Computed values

Ca4Tl3Sn (space group P4/mmm) by DFT (r2SCAN) → unscreened Drude plasma frequency ħω_p 6.07 eV, minimum unscreened ħω_p over polarizations 5.69 eV, lowest plasmon frequency 10.75 eV, plasmonic quality factor −ε<sub>1</sub>/ε<sub>2</sub> at 633 nm 1.8, solar absorptance α<sub>s</sub> (opaque) 26 %, visible light transmission (VLT) through a 10 nm film 50 %
Sr<sub>2</sub>HfPd<sub>3</sub>Sb<sub>4</sub> (space group P-4m2, #115) by DFT (r2SCAN) → unscreened Drude plasma frequency ħω_p 3.43 eV, minimum unscreened ħω_p over polarizations 0.90 eV, lowest plasmon frequency 13.48 eV, solar absorptance α<sub>s</sub> (opaque) 53 %, visible light transmission (VLT) through a 10 nm film 38 %, hyperbolic window width 0.79 eV
ZrNiPt (space group Cmcm, #63) by DFT (r2SCAN) → unscreened Drude plasma frequency ħω_p 3.84 eV, minimum unscreened ħω_p over polarizations 3.22 eV, lowest plasmon frequency 12.85 eV, plasmonic quality factor −ε<sub>1</sub>/ε<sub>2</sub> at 633 nm 0.07, solar absorptance α<sub>s</sub> (opaque) 39 %, visible light transmission (VLT) through a 10 nm film 19 %
YMg<sub>9</sub>Cu<sub>2</sub> (space group I4<sub>1</sub>/amd, #141) by DFT (r2SCAN) → unscreened Drude plasma frequency ħω_p 3.71 eV, minimum unscreened ħω_p over polarizations 3.04 eV, lowest plasmon frequency 11.16 eV, plasmonic quality factor −ε<sub>1</sub>/ε<sub>2</sub> at 633 nm 0.87, solar absorptance α<sub>s</sub> (opaque) 25 %, visible light transmission (VLT) through a 10 nm film 23 %
Ca<sub>3</sub>Zn<sub>2</sub>In<sub>9</sub> (space group Immm, #71) by DFT (r2SCAN) → unscreened Drude plasma frequency ħω_p 4.54 eV, minimum unscreened ħω_p over polarizations 4.35 eV, lowest plasmon frequency 11.41 eV, plasmonic quality factor −ε<sub>1</sub>/ε<sub>2</sub> at 633 nm 0.36, solar absorptance α<sub>s</sub> (opaque) 30 %, visible light transmission (VLT) through a 10 nm film 15 %
La3Mg7Pt4 (space group C2/m) by DFT (r2SCAN) → unscreened Drude plasma frequency ħω_p 3.33 eV, minimum unscreened ħω_p over polarizations 2.39 eV, lowest plasmon frequency 12.16 eV, plasmonic quality factor −ε<sub>1</sub>/ε<sub>2</sub> at 633 nm 0.63, solar absorptance α<sub>s</sub> (opaque) 36 %, visible light transmission (VLT) through a 10 nm film 33 %
Ca<sub>3</sub>LaTe<sub>4</sub> (space group Cmmm, #65) by r2SCAN+rVV10 → unscreened Drude plasma frequency ħω_p 2.94 eV, minimum unscreened ħω_p over polarizations 2.76 eV, lowest plasmon frequency 1.10 eV, interband absorption onset energy 1.22 eV, transparency bandwidth above the plasmon resonance 0.12 eV, solar absorptance α<sub>s</sub> (opaque) 75 %
Sc<sub>6</sub>Pt<sub>5</sub>Sn (space group P2/m, #10) by DFT (r2SCAN) → unscreened Drude plasma frequency ħω_p 4.24 eV, minimum unscreened ħω_p over polarizations 3.64 eV, lowest plasmon frequency 12.55 eV, plasmonic quality factor −ε<sub>1</sub>/ε<sub>2</sub> at 633 nm 0.46, solar absorptance α<sub>s</sub> (opaque) 41 %, visible light transmission (VLT) through a 10 nm film 48 %
SrRuAsF (space group P4/nmm) by DFT (r2SCAN) → unscreened Drude plasma frequency ħω_p 2.45 eV, minimum unscreened ħω_p over polarizations 0.11 eV, lowest plasmon frequency 4.01 eV, transparency bandwidth above the plasmon resonance 0.00 eV, solar absorptance α<sub>s</sub> (opaque) 64 %, visible light transmission (VLT) through a 10 nm film 29 %
Y<sub>2</sub>Cu<sub>3</sub>Ga<sub>5</sub> (space group P-4m2, #115) by DFT (r2SCAN) → unscreened Drude plasma frequency ħω_p 5.32 eV, minimum unscreened ħω_p over polarizations 5.16 eV, lowest plasmon frequency 14.22 eV, plasmonic quality factor −ε<sub>1</sub>/ε<sub>2</sub> at 633 nm 0.12, solar absorptance α<sub>s</sub> (opaque) 39 %, visible light transmission (VLT) through a 10 nm film 28 %
Rh4GeSb3 (space group Pm) by DFT (r2SCAN) → unscreened Drude plasma frequency ħω_p 3.32 eV, minimum unscreened ħω_p over polarizations 2.74 eV, lowest plasmon frequency 19.42 eV, solar absorptance α<sub>s</sub> (opaque) 50 %, visible light transmission (VLT) through a 10 nm film 22 %, hyperbolic window width 0.00 eV
ScPt<sub>2</sub> (space group C2/m, #12) by DFT (r2SCAN) → unscreened Drude plasma frequency ħω_p 4.17 eV, minimum unscreened ħω_p over polarizations 3.78 eV, lowest plasmon frequency 11.93 eV, solar absorptance α<sub>s</sub> (opaque) 45 %, visible light transmission (VLT) through a 10 nm film 22 %, hyperbolic window width 0.00 eV